Computed values

Q: What does r2SCAN+rVV10 give for SnBiAsS [Pmm2, no. 25]?
A: The reflectance (450 nm) is 65 %, the reflectance (550 nm) is 66 %, the reflectance (633 nm) is 63 % and the reflectance (650 nm) is 63 %.

Task: estimate the r2SCAN+rVV10 result for orthorhombic RbBa2US5 (rubidium barium uranium sulfide) [Immm].
Answer: sizes of spin moments (with spin-orbit coupling, U) 1.07 μB

Q: What does HSE06 give for SrSn3S4 [Pm]?
A: The computed least direct gap is 1.59 eV, the computed band gap with spin-orbit coupling is 1.47 eV and the computed least direct gap with spin-orbit coupling is 1.48 eV.

Task: estimate the r2SCAN+rVV10 result for NH$_4$OsCl$_6$ [P$\bar{1}$, no. 2].
Answer: energy above hull 0.0 meV/atom, cohesive energy 3.28 eV/atom, density 3.45 g/cm³ and formation energy with spin-orbit coupling -0.731 eV/atom

Task: estimate the r2SCAN+rVV10 result for Pb2ScInBr8 [P2/m].
Answer: electron mass (at 22° from the normal to the bc plane) 0.80 m_e, electron mass (at 21° from [10−1]) 0.85 m_e and electron mass (along b) 2.5 m_e

Q: What does r2SCAN+U give for Cu2ZrF8 [I222]?
A: The quadrupole coupling size (Zr) is 30.9 MHz and the highest NQR line (Zr) is 8.65 MHz.

Task: estimate the r2SCAN result for NbFeSi [Pnma, no. 62].
Answer: plasma frequency 2.46 eV, rms Fermi velocity 2.27 ×10⁵ m/s, resistivity times mean free path 20.0 ×10⁻¹⁶ Ω m², lowest plasma frequency 2.35 eV, highest plasma frequency 2.53 eV and resistivity times mean free path along best axis 18.8 ×10⁻¹⁶ Ω m²

Task: estimate the r2SCAN+rVV10 result for RbMgZnBr5 [C2/c].
Answer: mean electron mass 0.35 m_e

Task: estimate the r2SCAN result for La$_5$FeAu$_2$ [Pbam, no. 55].
Answer: nearest neighbours (La–Fe) 2.45 Å and nearest neighbours (La–Au) 3.12 Å

Task: estimate the r2SCAN+rVV10 result for HgPdSe$_2$ [C2/m, no. 12].
Answer: electron mass (along b) 0.19 m_e, electron mass (at 22° from [101]) 0.20 m_e and electron mass (at 7° from [10−1]) 3.8 m_e

Q: What does r2SCAN give for K2MnRh2S6 [C2/m]?
A: The electrons per atom (filled shells, K 3p) is 6.0, the band centre from the valence band top (filled shells, K 3p) is -14.08 eV, the electrons per atom (filled shells, Mn 3d) is 5.2, the band centre from the valence band top (filled shells, Mn 3d) is -3.30 eV, the electrons per atom (filled shells, Rh 4d) is 7.8 and the band centre from the valence band top (filled shells, Rh 4d) is -2.25 eV.

Task: estimate the HSE06 result for C12H9NO4S2 [P-1].
Answer: computed least direct gap 4.64 eV and computed band gap with spin-orbit coupling 4.56 eV